DFT results

| formula | symmetry | system | functional | remark | result |
|---|---|---|---|---|---|
| hexagonal Cr₂RhN | P6̄m2, #187 | neutral nitrogen-on-chromium antisite, 36-atom host supercell | r²SCAN+rVV10 | - | density of states within about 0.4 eV of the Fermi level 0.828 states/eV per atom |
| perovskite YbCoO₃ | - | (001) surface, 10.0 Å thick film | PBEsol | doubtful: the gap is so narrow that the bands may be crossed or inverted; 4f levels left out | theoretical band gap 0.1 eV |
| monoclinic Y₂TiMnGa₂B | Cm, #8 | - | LDA | - | density of states within about 0.4 eV of the Fermi level 0.908 states/eV per atom; spin polarisation near the Fermi level -15.44 %; largest spin moment on one atom 2.072 μB |
| trigonal Sr₂LaFe₃O₉ | P3̄m1, #164 | - | vdW-DF-C09 | doubtful: it includes the strain energy of another functional's geometry | formation energy -2.5 eV/atom |
| Cd2Zn4S3Se3 | Pmm2 | Te substituting for Se (site 2 of 3), 1 in 6 | HSE06 | - | theoretical widest gap near the Fermi level 1.949 eV; theoretical gap between filled and empty levels 1.949 eV |
| LaAuGaAl2 | - | (100) film, about 9 Å thick ({100} on the underlying tetragonal axes), with In for the outermost Al | HSE12s | - | density of states within about 0.2 eV of the Fermi level 0.423 states/eV per atom |
| tetragonal PdNi₂Al₃ | P4/mmm, #123 | - | v2-sregTM | - | density of states within about 0.2 eV of the Fermi level 0.396 states/eV per atom |
| HfZr7S4 | Cmc21 | far pair | r²SCAN-L | doubtful: it includes the strain energy of another functional's geometry | interaction energy of the pair (negative for attraction) -0.002 eV |
| tetragonal SrCu₂AsSb | P4/nmm, #129 | (100) surface, 4.4 Å thick film | PBEsol | - | surface energy 0.7 J/m2 |
| tetragonal RuRh₄Al₅ | P4/mmm, #123 | (110) surface, 8.4 Å thick film | optB88-vdW | - | density of states within about 0.2 eV of the Fermi level 0.542 states/eV per atom |
| tetragonal TaW₇ | P4/mmm, #123 | - | PBEsol | - | density of states within about 0.4 eV of the Fermi level 0.405 states/eV per atom |
| Na3CaYS4 | P-43m | - | B3LYP | - | theoretical band gap 4.5 eV |
| trigonal potassium hexahydridosilicate | - | (112̄0) surface, 5.3 Å thick film | PBEsol | - | ionization potential 3.4 eV |
| L12-ordered CrPt₃ | - | (111) surface, 8.9 Å thick film | HSE06 | - | magnetic moment 0.8 μB/atom |
| tetragonal Ir₂CoZn | I4̄m2, #119 | - | PET-OMat-S (machine-learned potential) | - | shear modulus (Hill average) 100.9 GPa; Young's modulus (Hill average) 264.8 GPa; elastic constant C11 314.4 GPa; elastic constant C12 187.6 GPa; elastic constant C13 190.3 GPa; elastic constant C33 353.7 GPa |
| hexagonal Ti₄InBiN₂ | P6̄m2, #187 | (112̄0) surface, 4.8 Å thick film | r²SCAN | - | density of states within about 0.2 eV of the Fermi level 0.605 states/eV per atom |